Simulation summary

crystal, space group, case, method, mean atomic volume [Å³/atom]
Sc8Pt4Cu2ZnCd, P2/m, -1.6% biaxial strain in the (001) plane, SevenNet-l3i5 (machine-learned potential), 18.0